PtCo2Rh3Al6 (Cmmm) | GAM (remark: doubtful: it includes the strain energy of another functional's geometry) | alloy formation enthalpy from the Cmmm parent compounds PtCo5Al6 and PtRh5Al6: 4.934 meV per atom